First-principles data

* full-Heusler MnNi2Sb: MS2 (remark: doubtful: it includes the strain energy of another functional's geometry) energy of formation -0.17 eV per atom
* Rb2Zn2OSeS (Cm): LDA (remark: doubtful: it includes the strain energy of another functional's geometry) energy of formation -1.23 eV per atom
* elpasolite Rb2KGaF6: SevenNet-l3i5 (machine-learned potential) energy of formation -2.87 eV per atom
* tetragonal Ag2CdGeTe4 (I-4): r2SCAN energy of formation -0.22 eV per atom
* rhombohedral CaFeBiHfO6 (R3): r2SCAN+rVV10 (remark: not the ground state) energy of formation -2.52 eV per atom
* HfNbC2 (R3m): HSE06 energy of formation -0.61 eV per atom
* triclinic Hg6S2Te3Se (P1): PBEsol energy of formation -0.16 eV per atom
* tetragonal Ag2ZnSnTe4 (I-42m): PET-MAD-S 1.6 (machine-learned potential) energy of formation -0.27 eV per atom
* VW2NbSi8 (P4/mmm): PET-OMat-S (machine-learned potential) energy of formation -0.38 eV per atom
* tetragonal PtZn (P4/nmm): optB88-vdW energy of formation -0.45 eV per atom
* Pt2Se3Te (P3m1): r2SCAN+D3(BJ) energy of formation -0.42 eV per atom
* monoclinic Ag2PbBr4 (C2/m): LDA (remark: doubtful: it includes the strain energy of another functional's geometry) energy of formation -0.72 eV per atom
* trigonal Cu2TiAs2 (P-3m1): r2SCAN energy of formation -0.42 eV per atom
* orthorhombic Pb3CdSeTe3 (Amm2): r2SCAN energy of formation -0.51 eV per atom
* rhombohedral Sc6AlN7 (R-3): r2SCAN energy of formation -2.03 eV per atom
* trigonal YAlN2 (P3m1): vdW-DF-cx (remark: doubtful: it includes the strain energy of another functional's geometry) energy of formation -1.54 eV per atom
* In4N3As (P3m1): r2SCAN+SOC energy of formation 0.00 eV per atom
* orthorhombic Ca2ZnSSe2 (Cmc21): MACE-MPA-0 (machine-learned potential) energy of formation -1.50 eV per atom
* tetragonal Ti2VWN2 (P4mm): r2SCAN+SOC energy of formation -0.58 eV per atom
* tetragonal Ag3Pt (I4/mmm): LDA energy of formation 0.01 eV per atom
* tetragonal Mn3FeAg2Al6 (I4mm): r2SCAN (remark: doubtful: the cell isn't fully relaxed) energy of formation -0.19 eV per atom
* tetragonal BaCaZnAu2 (I-4m2): MS2 (remark: doubtful: it includes the strain energy of another functional's geometry) energy of formation -0.49 eV per atom
* tetragonal CaAgF4 (I4/mcm): r2SCAN energy of formation -2.75 eV per atom
* tetragonal Ti4NiAl (I422): MACE-MPA-0 (machine-learned potential) energy of formation -0.18 eV per atom
* hexagonal Sc3Sn (P63/mmc): r2SCAN energy of formation -0.49 eV per atom
* Zr6PtBiSb (P-6): r2SCAN energy of formation -0.72 eV per atom
* cubic Na4Ca4AsP3 (P-43m): PET-OMAD-S (machine-learned potential) energy of formation -0.82 eV per atom
* ZnO (P63mc): LAK (remark: doubtful: it includes the strain energy of another functional's geometry) energy of formation -1.78 eV per atom [expt.: ZnO (wurtzite, P63mc): formation enthalpy -83.17 kcal/mol]
* tetragonal Ba2Eu2InGa3Al4 (I4mm): HSE06 energy of formation -0.43 eV per atom
* tetragonal PtPdNi2Si2 (P4mm): r2SCAN energy of formation -0.66 eV per atom
* tetragonal Ag2InAlSe4 (I-4): HSE06 energy of formation -0.66 eV per atom
* LiY2RuO6 (P21/c): PBEsol (remark: not the ground state) energy of formation -2.58 eV per atom